First-principles data

| Crystal | Symmetry | Method | Result |
|---|---|---|---|
| Ga$_{3}$PtNi$_{4}$ | Pmma | r2SCAN | imaginary part of the interband dielectric function at 0.5 eV 89; imaginary part of the interband dielectric function at 0.75 eV 55; imaginary part of the interband dielectric function at 1 eV 39; imaginary part of the interband dielectric function at 1.25 eV 32; imaginary part of the interband dielectric function at 1.5 eV 26; imaginary part of the interband dielectric function at 2 eV 17 |
| Ba3Mg4Ge4 | Immm | r2SCAN | imaginary part of the interband dielectric function at 0.5 eV 2.3; imaginary part of the interband dielectric function at 0.75 eV 5.5; imaginary part of the interband dielectric function at 1 eV 6.8; imaginary part of the interband dielectric function at 1.25 eV 11; imaginary part of the interband dielectric function at 1.5 eV 14; imaginary part of the interband dielectric function at 2 eV 21 |
| SnIr$_{4}$Sr$_{2}$Sb$_{3}$ | P$\bar{4}$m2 | r2SCAN | imaginary part of the interband dielectric function at 3 eV 7.1; imaginary part of the interband dielectric function at 5 eV 6.3 |
| Pd$_{9}$Nb$_{2}$Sb | P4/mmm | r2SCAN | imaginary part of the interband dielectric function at 0.5 eV 51; imaginary part of the interband dielectric function at 0.75 eV 63; imaginary part of the interband dielectric function at 1 eV 40; imaginary part of the interband dielectric function at 1.25 eV 41; imaginary part of the interband dielectric function at 1.5 eV 42; imaginary part of the interband dielectric function at 2 eV 35 |
| ScCo2RuB | P4/mmm | r2SCAN | imaginary part of the interband dielectric function at 3 eV 22; imaginary part of the interband dielectric function at 5 eV 10 |
| CuPt$_{2}$Pd$_{5}$ | Immm | r2SCAN | imaginary part of the interband dielectric function at 3 eV 9.2; imaginary part of the interband dielectric function at 5 eV 4.6 |
| Sr3Pd4Sn4 | Immm | r2SCAN | imaginary part of the interband dielectric function at 3 eV 5.8; imaginary part of the interband dielectric function at 5 eV 5.4 |
| CuRuZr$_{4}$ | Cmmm | r2SCAN | imaginary part of the interband dielectric function at 3 eV 18; imaginary part of the interband dielectric function at 5 eV 12 |
| Al$_{4}$NiSc | Pmma | r2SCAN | imaginary part of the interband dielectric function at 0.5 eV 45; imaginary part of the interband dielectric function at 0.75 eV 28; imaginary part of the interband dielectric function at 1 eV 35; imaginary part of the interband dielectric function at 1.25 eV 43; imaginary part of the interband dielectric function at 1.5 eV 44; imaginary part of the interband dielectric function at 2 eV 30 |
| Zn$_{12}$Au$_{6}$Ba | R$\bar{3}$m | r2SCAN | imaginary part of the interband dielectric function at 0.5 eV 105; imaginary part of the interband dielectric function at 0.75 eV 57; imaginary part of the interband dielectric function at 1 eV 37; imaginary part of the interband dielectric function at 1.25 eV 32; imaginary part of the interband dielectric function at 1.5 eV 31; imaginary part of the interband dielectric function at 2 eV 23 |
| Ga$_{2}$Rh$_{9}$W | P4/mmm | r2SCAN | imaginary part of the interband dielectric function at 0.5 eV 100; imaginary part of the interband dielectric function at 0.75 eV 58; imaginary part of the interband dielectric function at 1 eV 56; imaginary part of the interband dielectric function at 1.25 eV 49; imaginary part of the interband dielectric function at 1.5 eV 45; imaginary part of the interband dielectric function at 2 eV 36 |
| Al$_{3}$NiSc | Pnma | r2SCAN | imaginary part of the interband dielectric function at 0.5 eV 76; imaginary part of the interband dielectric function at 0.75 eV 41; imaginary part of the interband dielectric function at 1 eV 32; imaginary part of the interband dielectric function at 1.25 eV 27; imaginary part of the interband dielectric function at 1.5 eV 26; imaginary part of the interband dielectric function at 2 eV 18 |
| Ra4Au | Pm-3m | r2SCAN | imaginary part of the interband dielectric function at 3 eV 2.9; imaginary part of the interband dielectric function at 5 eV 2.2 |
| AlFe$_{3}$Y$_{2}$ | P6$_{3}$/mmc | r2SCAN | imaginary part of the interband dielectric function at 3 eV 15; imaginary part of the interband dielectric function at 5 eV 5.4 |
| Sn$_{3}$Ag$_{4}$MgBa$_{2}$ | P$\bar{4}$m2 | r2SCAN | imaginary part of the interband dielectric function at 3 eV 9.0; imaginary part of the interband dielectric function at 5 eV 5.6 |
| Ag4PoSe | Amm2 | r2SCAN | imaginary part of the interband dielectric function at 3 eV 10; imaginary part of the interband dielectric function at 5 eV 10 |